Simulation summary

transition-state theory on optB88-vdW//r²SCAN+rVV10 gives the reaction O-[C5H13O2Si]* + Hf(MeCp)2Me(OMe) → O-Hf(MeCp)2(OMe)* + [C5H13O2Si]Me (Hf(MeCp)2Me(OMe) = methoxo(methyl)bis(methylcyclopentadienyl)hafnium) at a full inhibitor layer of trimethoxy(propyl)silane (bound by Si(nPr)(OMe)3 + H* → SiC5H13O2* + CH4O; 2.8 per nm²) on OH-terminated amorphous SiO₂ (4.1 OH nm⁻²) (1.45 nm² cell, gas at 10 Pa) (remark: not checked against measurements; from a constrained structure, not a true saddle; one patch of a glass that a learned potential made; the final products' energy is unknown; the slab has a lower form; with estimated vibrations) a log10 of net reaction events per site per second at 150 °C, disregarding competing reactions of -39.2, a log10 of net reaction events per site per second at 250 °C, disregarding competing reactions of -32.4 and a log10 of net reaction events per site per second at 350 °C, disregarding competing reactions of -27.8.
transition-state theory on HSE06-D3(BJ)//r²SCAN+rVV10 predicts that the reaction BuPO3H2 → O2P(OH)Bu* + H* (by O-H scission; BuPO3H2 = butylphosphonic acid) on amorphous Al2O3 with 7.2 OH per nm² (1.11 nm² cell, gas at 10 Pa) (remark: r2SCAN+rVV10 missed its lab check on sticking probabilities; one patch of a glass that a learned potential made; other bonds change too; the product can fall back, so it assumes a further step that takes 1 s; the slab has a lower form; with estimated vibrations) has a log10 of net reaction events per site per second at 150 °C, disregarding competing reactions of -1.4, a log10 of net reaction events per site per second at 250 °C, disregarding competing reactions of -0.8, a log10 of net reaction events per site per second at 350 °C, disregarding competing reactions of -0.3 and a log10 of net reaction events per site per second at 450 °C, disregarding competing reactions of -0.3.
transition-state theory on HSE06-D3(BJ)//r²SCAN+rVV10 predicts that the reaction [C4H10O3P]H* + Hf(MeCp)2Me(OMe) → [C4H10O3P]Hf(MeCp)2(OMe)* + CH4 (Hf(MeCp)2Me(OMe) = methoxo(methyl)bis(methylcyclopentadienyl)hafnium) at a full inhibitor layer of butylphosphonic acid (bound by BuPO3H2 + OH* → PC4H10O3* + H2O; 3.3 per nm²) on OH-terminated amorphous HfO₂ (6.7 OH nm⁻²) (1.19 nm² cell, gas at 10 Pa) (remark: not checked against measurements; one patch of a glass that a learned potential made; other bonds change too; with estimated vibrations) has a log10 of net reaction events per site per second at 150 °C, disregarding competing reactions of -4.0, a log10 of net reaction events per site per second at 250 °C, disregarding competing reactions of -3.8 and a log10 of net reaction events per site per second at 350 °C, disregarding competing reactions of -3.6.
transition-state theory on r²SCAN+rVV10 predicts that the reaction Ru(dmbd)(CO)3 → Ru(dmbd)(CO)2* + CO* (Ru(dmbd)(CO)3 = tricarbonyl(2,3-dimethylbutadiene)ruthenium) at a full inhibitor layer of bis(dimethylamino)dimethylsilane (bound by SiMe2(NMe2)2 → SiC6H17N2* + ½ H2; 1.9 per nm²) on Ru (0001), bare (1.57 nm² cell, gas at 10 Pa) (remark: not checked against measurements; from a constrained structure, not a true saddle; the inhibitors move aside, over an unknown barrier; the top may be a constrained point on the way into the layer; with estimated vibrations) has a log10 of net reaction events per site per second at 150 °C, disregarding competing reactions of -12.5, a log10 of net reaction events per site per second at 250 °C, disregarding competing reactions of -10.6 and a log10 of net reaction events per site per second at 350 °C, disregarding competing reactions of -9.3.
transition-state theory on optB88-vdW//r²SCAN+rVV10 gives the reaction Hthd → thd* + H* (by O-H scission, opening one of the surface's Si-N bonds; Hthd = 2,2,6,6-tetramethyl-3,5-heptanedione (enol)) on amorphous Si₃N₄ with 4.3×10¹⁴ cm⁻² NH₂ and 4.3×10¹⁴ cm⁻² NH (2.33 nm² cell, gas at 10 Pa) (remark: r2SCAN+rVV10 missed its lab check on sticking probabilities; its edge-sharing tetrahedra may be unusually reactive; one patch of a glass that a learned potential made; the product can fall back, so it assumes a further step that takes 1 s; the slab has a lower form; with estimated vibrations) a log10 of net reaction events per site per second at 150 °C, disregarding competing reactions of -6.6, a log10 of net reaction events per site per second at 250 °C, disregarding competing reactions of -8.2, a log10 of net reaction events per site per second at 350 °C, disregarding competing reactions of -9.4 and a log10 of net reaction events per site per second at 450 °C, disregarding competing reactions of -10.2.
transition-state theory on rev-vdW-DF2//r²SCAN+rVV10 predicts that the reaction [CH2O]* + Mo(cht)(CO)3 → [CH2O]Mo(cht)(CO)2* + CO (Mo(cht)(CO)3 = tricarbonyl(cycloheptatriene)molybdenum) at a full inhibitor layer of trimethoxy(propyl)silane (bound by Si(nPr)(OMe)3 → SiC5H13O2* + CH2O* + ½ H2; 2.0 per nm²) on Mo (110), bare (1.54 nm² cell, gas at 10 Pa) (remark: not checked against measurements; a spectator ligand has slipped on or left its metal; no saddle was found; the products lie above the transition state; with estimated vibrations) has a log10 of net reaction events per site per second at 150 °C, disregarding competing reactions of -31.1, a log10 of net reaction events per site per second at 250 °C, disregarding competing reactions of -25.1 and a log10 of net reaction events per site per second at 350 °C, disregarding competing reactions of -20.9.
transition-state theory on optB88-vdW//r²SCAN+rVV10 predicts that the reaction [C5H4N]* + Mo(PhEt)2 → [C5H4N]Mo(PhEt)* + PhEt (Mo(PhEt)2 = bis(ethylbenzene)molybdenum) at a full inhibitor layer of pyridine (bound by pyridine → C5H4N* + ½ H2; 4.7 per nm²) on W (110), bare (1.48 nm² cell, gas at 10 Pa) (remark: not checked against measurements; a structure isn't fully relaxed; from a constrained structure, not a true saddle; the final products' energy is unknown; with estimated vibrations) has a log10 of net reaction events per site per second at 150 °C, disregarding competing reactions of -51.3, a log10 of net reaction events per site per second at 250 °C, disregarding competing reactions of -42.1 and a log10 of net reaction events per site per second at 350 °C, disregarding competing reactions of -35.8.